First-principles data

- Rb<sub>2</sub>PbSb<sub>2</sub> (rubidium lead antimonide) [Ibam]: BEEF-vdW (remark: doubtful: the gap is so narrow that the bands may be inverted) CBM effective mass 1.21 m₀